DFT results

[r²SCAN+rVV10] hydroxylated (101) face of α-cristobalite SiO2 with 4.9 OH nm⁻² present as single silanols, band of the umbrella of CH3 bonded to C (one mode per cell) at the reacting site after the step O-H* + Hf(MeCp)2Me(OMe) → O-Hf(MeCp)Me(OMe)* + MeCpH, lateral cell size 1.6 nm² (remark: such values missed their lab check in r2SCAN+rVV10; the product may have lower forms): harmonic normal-mode frequency = 1399 1/cm
[RPBE at r²SCAN's lattice] hafnium oxide (HfO2) [Pca2_1, #29], Sr–C defect pair (Sr(Hf)–C(O)), charge -2, at a 4-fold site of O, C1 symmetry, local vibrational mode: the only one, an asymmetric Hf-C-Hf stretch (remark: its lab check passed, but had no case like this): mode frequency (harmonic) = 886 1/cm